{"compound": "TiNi4Cu3", "space_group": "No. 69", "method": "HSE06", "electronic density of states near the Fermi level (within about 0.4 eV) [states/eV per atom]": 0.384}
{"compound": "CoPtGeSi", "space_group": "No. 26", "system": "substitutional Fe impurity at the Co site, 1 in every 8 substituted", "method": "HSE06", "electronic density of states near the Fermi level (within about 0.4 eV) [states/eV per atom]": 0.138}
{"compound": "L21 Co2FeAl", "system": "substitutional Ru impurity at the Fe site, 1 in every 8 substituted", "method": "r2SCAN+rVV10", "electronic density of states near the Fermi level (within about 0.4 eV) [states/eV per atom]": 0.336, "electron spin polarization in an energy window around EF [%]": 10.19, "total spin moment per cell [Bohr magnetons]": 40.1, "largest local magnetic moment (spin contribution) [Bohr magnetons]": 2.959}
{"compound": "Mg4La2RhAg", "space_group": "No. 38", "method": "HSE06", "electronic density of states near the Fermi level (within about 0.4 eV) [states/eV per atom]": 0.480}
{"compound": "Y2IrSi", "space_group": "No. 5", "method": "LDA", "electronic density of states near the Fermi level (within about 0.4 eV) [states/eV per atom]": 0.738}
{"compound": "Ta3TiV2C6", "space_group": "No. 156", "system": "neutral Ta vacancy (site 3 of 3), supercell of 48 atoms", "method": "HSE06", "electronic density of states near the Fermi level (within about 0.4 eV) [states/eV per atom]": 0.250}
{"compound": "SrRuAgP", "space_group": "No. 129", "system": "neutral Sr vacancy, supercell of 32 atoms", "method": "PBEsol", "electronic density of states near the Fermi level (within about 0.4 eV) [states/eV per atom]": 0.397}
{"compound": "BaSrRu2O6", "space_group": "No. 121", "system": "substitutional Bi impurity at the Ru site, 1 in every 6 substituted", "method": "r2SCAN", "electronic density of states near the Fermi level (within about 0.4 eV) [states/eV per atom]": 0.254, "electron spin polarization in an energy window around EF [%]": -64.93, "total spin moment per cell [Bohr magnetons]": 11.06, "largest local magnetic moment (spin contribution) [Bohr magnetons]": 1.629}